Crystal & Symmetry & System & Theory & Remark & Result \\
\hline
amorphous indium zinc oxide with an atomic In:Zn ratio of 2:1 & - & In atom (bonded to 4 O; 3.67 Å from the defect) at an O vacancy with one H 2.5 Å away (charge -1; as H on metal; the missing O was bonded to 4 In; the metals nearest to the vacant site are In at 1.6 Å, In at 1.9 Å, In at 2.4 Å, In at 2.6 Å and Zn at 3.6 Å) & LAK on r2SCAN geometries & such values missed their lab check, which had only other elements; a learned potential made the glass; it may ionize in a larger cell; metals trap two of the electrons, and in HSE06 such forms are almost never as stable as charge +1 & ¹¹⁵In quadrupole coupling C_Q (eQV_zz/h) 350 MHz \\
an O vacancy near the interface of nitrided SiO2 on 4H-SiC(11-20) & - & 2.6 Å into the amorphous SiO2 from interface 1, at a site bonded to 2 Si & r2SCAN & one site in one model; one charge is only metastable; a charge may be bound only by the small cell; the same calculation in HSE06 missed its lab check & E(+1/0) − EV in terms of the 4H-SiC valence band edge -1.67 eV \\
luzonite-type Ga0.75Al0.25As & - & phosphorus atom occupying a gallium lattice site (P(Ga)), an ordered alloy & HSE06 & - & emission FWHM at room temperature for electron capture in charge state +2 0.23 eV \\
monoclinic Ga2O3 & - & iron–zinc complex (Fe(Ga)–Zn(Ga)), charge +1, spin 3/2, on the Ga site with 4 O at a mean 1.84 Å and the Ga site with 6 O at a mean 2.00 Å, about C1 symmetry, nucleus: O with 1 Fe at 1.81 Å and 2 Ga at 1.93 to 2.07 Å, 1.81 Å from the atom with the most spin & HSE06 & the ground state is unsure & p contribution to the site's PAW-sphere spin magnetisation 0.035 electrons \\
antipolar Pbca phase of Hf0.5Zr0.5O2 with 6.25% of the cations replaced by La, another 6.25% by Gd and 3.12% of the O atoms removed for charge compensation & - & stress-free, one quasi-random Hf14Zr14La2Gd2O62 cell & r2SCAN+rVV10 & not checked against measurements & smallest pseudocubic lattice constant 5.083 Å; intermediate pseudocubic lattice parameter 5.150 Å; longest pseudocubic lattice constant 5.283 Å \\
BaF2(111) & - & reaction BaI2* → Ba vacancy + BaI2(g) at a top Ba atom (originally bonded to 7 F), 1.48 nm² cell & ωB97M-V//r2SCAN+rVV10 & not checked against measurements; a state may be metastable & E_des(etch product) 6.07 eV \\
Ge vacancy near the HfO2/Ge(001) interface & - & 1.8 Å into the Ge from interface 1, the upper (001) face of Ge against HfO2, at a site bonded to 4 Ge & TASK & one site in one model; includes a wider rearrangement of the stack; not converged with the cell's size; the same calculation in HSE06 missed its lab check & U_eff (q = 0) -1.79 eV; U_eff (q = -1) 0.28 eV; U_eff (q = -2) 1.24 eV; U_eff (q = -3) -0.37 eV \\
amorphous indium gallium oxide with an atomic In:Ga ratio of 1:5 & - & Ga atom (bonded to 4 O; 3.82 Å from the defect) at an O vacancy holding one H (charge -1; as H on metal; the missing O was bonded to 1 In and 2 Ga; nearest metals Ga at 1.3 Å, Ga at 2.0 Å, In at 2.2 Å, Ga at 3.5 Å and Ga at 3.6 Å) & r2SCAN & such values missed their lab check; a learned potential made the glass; metals trap two of the electrons, and in HSE06 such forms are almost never as stable as charge +1 & C_Q(⁷¹Ga) 15.5 MHz; EFG asymmetry parameter η 0.45 \\
a free-standing (111) film of 6 cation layers cut from polar orthorhombic (Pca21) Hf0.5Zr0.5O2 & - & polar axis c, Hf and Zr in alternate planes, with 1 × (OH⁻ added on the positive face and H⁺ added on the negative face), doped with 2 La for Hf and 1 O vacancy per 45 Å² cell, dopants in the outermost cation layer at the polarization's negative face & PBEsol on r2SCAN+rVV10 geometries & not checked against measurements & solution energy E_sol of La from hexagonal La2O3, with release of monoclinic HfO2 -0.742 eV per La \\
amorphous In-Ga oxide (In:Ga = 2:1) & - & In atom (bonded to 6 O; 3.99 Å from the defect) at an O vacancy (charge +2; the missing O was bonded to 3 In; nearest metals In at 2.2 Å, In at 2.3 Å, In at 2.5 Å, In at 3.4 Å and In at 3.4 Å) & LAK on r2SCAN geometries & such values missed their lab check, which had only other elements; a learned potential made the glass & ¹¹⁵In quadrupole coupling C_Q (eQV_zz/h) -197 MHz \\
chlorine-passivated Si0.5Ge0.5(100)-2×1 surface with a single Cl bonded to every dimer atom & - & etch step H(g) → H (on the site's neighbour Si), with the surface's Ge-Si parted (the first reaction of H• near the Ge-Si back bond of (*Si)2(*SiCl)GeCl), near the site: one Si that starts bonded to Si at 2.34, Ge at 2.39, Ge at 2.40 and Ge at 2.40 Å, 1.22 nm² cell & rev-vdW-DF2//r2SCAN+rVV10 & r2SCAN+rVV10 missed its lab check on barriers; another bond may react more easily; one random arrangement of the alloy; semilocal DFT tends to lower or remove radicals' barriers; the saddle may be that of another motion & reaction barrier measured from the adsorbed initial state 0.01 eV; E(TS) − E(separated reactants) -0.07 eV; back-reaction barrier 1.29 eV; effective barrier (largest energy rise from an earlier to a later state along the pathway) 0.01 eV \\
amorphous 1:1:2 indium-gallium-zinc oxide & - & Zn atom (bonded to 4 O at 1.90 to 2.05 Å) (the higher in coupling of 2 such), defect-free, quenched sample 7 & r2SCAN with semicore states & such values missed their lab check; a learned potential made the glass & ⁶⁷Zn C_Q 20.4 MHz \\
hydroxylated α-Al2O3(0001), with 15.3 bridging OH per nm² & - & surface O atom (bonded to H and 2 Al, and to Al of the adsorbate; 0.1 Å above the adsorbate-free surface's top heavy atom) beside the adsorbed product of the step (O)2AlMe* + H2O → (O)2Al(OH)* + CH4 (earlier: AlMe3 monomer binds at O-H and loses Me as CH4, then the grafted group loses Me as CH4 to another O-H), coverage 0.73 per nm² & r2SCAN ΔSCF on r2SCAN+rVV10 geometries & its lab check passed, but had no case like this; the product may have lower forms & O 1s core ionization energy (relative to the vacuum level of the surface with no adsorbate, calibrated using one experimental peak) 537.31 eV; O 1s BE shift from the substrate signal 3.07 eV; O 1s XPS shift due to initial-state effects, measured from the substrate's own peak 2.20 eV; final-state (screening) contribution to the O 1s binding energy shift from the substrate line 0.87 eV \\
fluorinated monoclinic HfO2(001), with 7.6 bridging F per nm² & - & C atom (bonded to 4 F) of intact adsorbed CF4, coverage 0.95 per nm² & HSE06 ΔSCF on r2SCAN+rVV10 geometries & not checked against measurements; one of several forms of this termination; the surface is metastable, as it has a lower form & shift in C 1s core ionisation energy relative to carbon attached to 4 F in CF4 gas -0.28 eV \\
SiO2/GaN structure with polar interfaces & - & Ga dangling bond (backed by three N) with Si in place of the Ga (charge 0; 0.6 Å into the GaN from the interface at the Ga face (0001) of GaN; nearest its centre are Si at 0.0 Å, N at 1.9 Å and N at 1.9 Å) in a stack & PBEsol on HSE06 geometries & atoms' shifts narrowly missed their lab check; one small model of the interface & defect-induced ΔEB(N 1s) (initial state, averaged over 2 atoms 1.9 Å from the defect center, lower of 2 distinct values there) 0.21 eV; defect-induced ΔEB(N 1s) (initial state, one atom 1.9 Å from the defect center, higher of 2 distinct values there) 0.25 eV; initial-state Ga 2p binding energy shift due to the defect, for a single atom 3.0 Å from the defect centre 0.12 eV; defect-induced ΔEB(Ga 2p) (initial state, averaged over 2 atoms 3.1 Å from the defect center, lower of 2 distinct values there) 0.12 eV; average initial-state Ga 2p BE shift due to the defect for the 2 atoms in the higher-valued of 2 groups 3.1 Å from its center 0.17 eV; initial-state O 1s binding energy shift due to the defect, for a single atom 3.1 Å from the defect centre 0.17 eV \\
ordered Mg0.125Zn0.875Se & F-43m & chromium atom occupying a zinc lattice site (Cr(Zn)), an ordered alloy, on the 4b site with 4 Se neighbours at a mean 2.47 Å & r2SCAN with HSE06 band edges & such peaks were too low in GaN; this method missed its lab check on levels & peak emission energy Eem for electron capture at charge +1 (if radiative) 1.39 eV \\
polar Pca2₁ phase of ZrO2 with 12.5 cat.% Al and compensating vacancies on 3.12% of O sites & - & clamped to the polar phase's (001) plane at 0% biaxial strain, in its own lowest orientation, one quasi-random Zr28Al4O62 cell & PBEsol & not checked against measurements; the best-oriented polar phase is strongly distorted & total energy referenced to the monoclinic film 33.0 meV per formula unit \\
ordered Hf0.5Zr0.5O2 & Pc & fluorine–strontium complex (F(O)–Sr(Hf)), polar orthorhombic phase, Hf and Zr in alternate (001) planes, charge -1, on the O site with 2 Hf at 2.04 to 2.13 Å and 1 Zr at 2.17 Å & r2SCAN & - & net atomic charge from Bader analysis for one O atom 2.9 Å from the center of the defect -1.32 e; net atomic charge from Bader analysis for one O atom 3.0 Å from the center of the defect -1.33 e; net atomic charge from Bader analysis for one O atom 3.1 Å from the center of the defect -1.32 e; net atomic charge from Bader analysis for one O atom 3.2 Å from the center of the defect -1.35 e; net atomic charge from Bader analysis for one O atom 3.3 Å from the center of the defect -1.34 e; net atomic charge from Bader analysis for one O atom 3.4 Å from the center of the defect -1.33 e \\
amorphous Ga-Zn oxide (Ga:Zn = 1:1) & - & O atom (bonded to 2 Ga and 1 Zn; 2.89 Å from the defect) at interstitial H (charge -1; as a hydroxyl; nearest metals Zn at 2.5 Å, Zn at 2.6 Å, Zn at 3.0 Å, Ga at 3.0 Å and Zn at 3.2 Å) & r2SCAN & not checked against measurements; a learned potential made the glass; metals trap two of the electrons; without the cell's charged background, about 0.2 eV higher per unit of positive charge; with the core hole its sign may differ & O 1s BE shift (initial state only) vs. mean O BE of the defect-free film 0.09 eV; initial-state O 1s core-level binding energy shift relative to the same atom in the defect-free structure -0.10 eV \\
AuAl2 & Fm-3m & vacancy-assisted iron migration, on Al's site, paired with a vacancy of Al & optB86b-vdW on r2SCAN geometries & not checked against measurements & vacancy–solute binding energy, positive for attraction 0.25 eV \\
4H-SiC(0001) with 1 ML of OH atop the surface Si atoms & - & band of the O-H stretch of hydrogen-bonded OH bonded to Si (the highest in wavenumber of 3 such; one mode per cell) at the reacting site after the step O-H* + Hf(NMe2)4 → O-Hf(NMe2)3* + HNMe2, 1.0 nm² cell & rev-vdW-DF2 & an idealized termination; the product may have lower forms & mean internuclear distance r of the bonds taking part in the stretch 0.984 Å \\
the reaction AlI3* → AlI2* + I* on Al/Ir-terminated IrAl(110) precovered with 7.8 Cl per nm² & - & 1.02 nm² cell & harmonic transition-state theory on optB88-vdW//rev-vdW-DF2 & the same calculation in rev-vdW-DF2 missed its lab check on clean surfaces' barriers; the barrier may be too high, as the path starts above the reactants' lowest state; any barrier to entering the layer is left out; the saddle is mainly another motion than the bond's breaking; may be too fast, as any rise to the separated fragments isn't counted & base-10 logarithm of the reaction probability per incident gas molecule at 300 °C, if not blocked by the layer -4.0 \\
F-43m ZnSe host with gallium incorporated at 1.56% of the zinc lattice positions (3.4×10²⁰ cm⁻³) & - & periodic array of neutral dopants, at the undoped r2SCAN lattice, no spin-orbit coupling & LAK on r2SCAN geometries & not checked against measurements; its carriers are neither clearly free nor bound & mean energy of the majority-spin Ga s level in the conduction band (above the valence band edge) 2.62 eV; bottom of the majority-spin Ga s level in the conduction band (above the valence band edge) 2.51 eV; top of the majority-spin Ga s level in the conduction band (above the valence band edge) 2.69 eV; filling of the majority-spin Ga s level in the conduction band 84 %; share on Ga of the majority-spin Ga s level in the conduction band 33 % \\
wurtzite GaN & - & iron–vacancy complex (Fe(Ga)–V(Ga)), net spin 3 μB at charge +1 and 2 μB at charge 0 & HSE06 & the spin is unsure; may be a broken-symmetry spin state & ε(+/0) − Ev 0.73 eV; Ec − ε(+/0) 2.48 eV \\